First-principles data

Q: What does SevenNet-l3i5 (machine-learned potential) give for monoclinic Cu<sub>3</sub>Sn<sub>4</sub> [C2/m, #12]?
A: The B<sub>0</sub> is 68 GPa.